DFT results

We ran LDA on a Zn atom occupying a Pt lattice site ($\mathrm{Zn_{Pt}}$) in intermetallic PtAg$_{3}$ (Pm$\bar{3}$m, No. 221) (1/8 substitution) (remark: doubtful: it includes the strain energy of another functional's geometry) and found that its substitution energy is -0.5 eV.
We ran LDA on an I atom occupying a S lattice site ($\mathrm{I_{S}}$) in potassium sodium sulfide (KNaS) (Pnma, No. 62) (1/8 substitution) (remark: doubtful: it includes the strain energy of another functional's geometry) and found that its substitution energy is 1.5 eV.
When a Re atom occupying an Al lattice site ($\mathrm{Re_{Al}}$) in 2H delafossite silver aluminium oxide (1/8 substitution) is calculated with optB86b-vdW (remark: doubtful: it includes the strain energy of another functional's geometry), the substitution energy is 7.1 eV.
We ran LDA on a F atom occupying a S lattice site ($\mathrm{F_{S}}$) in ullmannite-type IrSbS (1/8 substitution) (remark: doubtful: it includes the strain energy of another functional's geometry) and found that its substitution energy is 0.6 eV.
When a C atom occupying a N lattice site ($\mathrm{C_{N}}$) (site 5 of 6) in barium tungsten nitride (BaWN$_{3}$) (P1, No. 1) (1/18 substitution) is calculated with r2SCAN+rVV10, the substitution energy is 1.4 eV.
We ran HSE06 on As substituting for Pd in Pd3In7 (Im-3m) (1 in 12) and found that its substitution energy is 2.4 eV.
When a Cu atom occupying an Au lattice site ($\mathrm{Cu_{Au}}$) (5-fold site) in intermetallic Sr$_{2}$Au$_{3}$AgGa$_{4}$ (C222, No. 21) (1/9 substitution) is calculated with HSE06, the substitution energy is 0.8 eV.
When a Cd atom occupying a Pt lattice site ($\mathrm{Cd_{Pt}}$) (site 1 of 2) in D024 TiPt$_{3}$ (P6$_{3}$/mmc, No. 194) (1/24 substitution) is calculated with PET-OMat-S (machine-learned potential), the substitution energy is 1.3 eV.
We ran LDA on Si substituting for P in In3NP2 (Imm2) (1 in 10) (remark: doubtful: it includes the strain energy of another functional's geometry) and found that its substitution energy is 1.7 eV.
We ran PBEsol on a Mn atom occupying a Ru lattice site ($\mathrm{Mn_{Ru}}$) (13-fold site) in molybdenum ruthenium silicide (MoRu$_{3}$Si$_{2}$) (P4/mmm, No. 123) (1/12 substitution) and found that its substitution energy is 0.6 eV.
We ran r2SCAN+D4 on Bi substituting for Hg (site 2 of 2) in Hg2SiS4 (I-4) (1 in 10) and found that its substitution energy is 1.5 eV.
We ran r2SCAN on a Pd atom occupying an Au lattice site ($\mathrm{Pd_{Au}}$) in intermetallic Nb$_{6}$RhAu (Pm$\bar{3}$, No. 200) (1/4 substitution) and found that its substitution energy is -0.1 eV.
When an Ag atom occupying a Cu lattice site ($\mathrm{Ag_{Cu}}$) in tantalum niobium copper silicide (TaNb$_{4}$Cu$_{4}$Si$_{4}$) (I4/m, No. 87) (1/8 substitution) is calculated with LDA (remark: doubtful: it includes the strain energy of another functional's geometry), the substitution energy is 0.9 eV.
When a Hg atom occupying a Ga lattice site ($\mathrm{Hg_{Ga}}$) in intermetallic La$_{3}$Co$_{7}$Ga$_{2}$ (C2/m, No. 12) (1/6 substitution) is calculated with PET-OMat-S (machine-learned potential), the substitution energy is 1.6 eV.
We ran r2SCAN on a Pb atom occupying a Bi lattice site ($\mathrm{Pb_{Bi}}$) in scandium bismuth telluride (Sc$_{4}$BiTe$_{3}$) (I4/mmm, No. 139) (1/4 substitution) and found that its substitution energy is 0.3 eV.
When an As atom occupying a Se lattice site ($\mathrm{As_{Se}}$) in Cu$_{2}$HgSiSe$_{2}$Te$_{2}$ (C2, No. 5) (1/8 substitution) is calculated with HSE06, the substitution energy is 1.3 eV.